Calculated properties

r2SCAN+rVV10 with HSE06 band edges run on MoₓW₁₋ₓS₂ (x = 0.25)/In2Se3-oct bilayer (remark: this method failed a lab check: barrier for holes) finished: Ev(In₂Se₃-oct) - Ev(Mo₀.₂₅W₀.₇₅S₂) = -0.807 eV
r2SCAN+rVV10 with HSE06 band edges run on MgBr₂/MoS₂ bilayer (remark: this method failed a lab check: barrier for holes) finished: Ev(MoS₂) - Ev(MgBr₂) = 1.80 eV